Simulation summary

formula & space group & theory & calculated least direct gap [eV] & calculated band gap with spin-orbit coupling [eV] & calculated least direct gap with spin-orbit coupling [eV] \\
\hline
CuHgSeCl & Pbam, orthorhombic & HSE06 & 1.57 & 1.58 & 1.58 \\